VHfTaC3 [P3m1] by PBE → density of states within about 0.4 eV of the Fermi level 0.336 states/eV per atom
SnZrGe2Se8 [Pmm2] by r²SCAN → density of states within about 0.4 eV of the Fermi level 0.389 states/eV per atom
W2SO9 [Cmmm] by PBEsol (remark: doubtful) → density of states within about 0.4 eV of the Fermi level 0.145 states/eV per atom
Ba3HfPb2O9 [P4/mmm] by LAK → density of states within about 0.4 eV of the Fermi level 0.049 states/eV per atom
HfTi7Si8 [Pmmm] by LDA → density of states within about 0.4 eV of the Fermi level 0.574 states/eV per atom
ZrWGe4 [P2], +1% biaxial strain in the (001) plane by PBE → density of states within about 0.4 eV of the Fermi level 0.365 states/eV per atom, energy relative to the unstrained cell 3.220 meV/atom, mean in-plane stress, positive in tension 3.141 GPa
SnCuO2 [Pm] by PBE+U+D3 → density of states within about 0.4 eV of the Fermi level 0.359 states/eV per atom
VNbO4 [Pmma], spin-paired calculation by r2SCAN+rVV10 (remark: doubtful: the average over energy may be far from the value at the Fermi level itself, and can even change the other way) → density of states within about 0.4 eV of the Fermi level 0.443 states/eV per atom
Pt3Cu4Al5 [Cmm2], at the lattice parameters of Co3Cu4Al5 by PBEsol → density of states within about 0.4 eV of the Fermi level 0.330 states/eV per atom
ThGa2C [R-3m] by PBEsol → density of states within about 0.4 eV of the Fermi level 0.418 states/eV per atom, shear modulus (Hill average) 39.33 GPa, Young's modulus (Hill average) 104.0 GPa, elastic constant C11 236.2 GPa, elastic constant C12 102.5 GPa, elastic constant C13 42.87 GPa
VW2MoSi8 [P2/m], +1% (010) biaxial strain by WC → density of states within about 0.4 eV of the Fermi level 0.252 states/eV per atom
Au4Pd5Sn3 [P3m1] by PBEsol → density of states within about 0.4 eV of the Fermi level 0.404 states/eV per atom
MoV3O8 [C2/m] by r²SCAN → density of states within about 0.4 eV of the Fermi level 0.414 states/eV per atom, spin polarisation near the Fermi level 94.14 %
Co3Ni4Si4 [P3m1], at the lattice parameters of Co3Ni4Ge4 by LDA → density of states within about 0.4 eV of the Fermi level 0.796 states/eV per atom
Co5Ag6Cu [P3m1], -3.6% (10-10) biaxial strain by r²SCAN → density of states within about 0.4 eV of the Fermi level 0.625 states/eV per atom, spin polarisation near the Fermi level -58.62 %, largest spin moment on one atom 2.042 μB
Ta2V2GeSi7 [Imm2] by PBE → density of states within about 0.4 eV of the Fermi level 0.375 states/eV per atom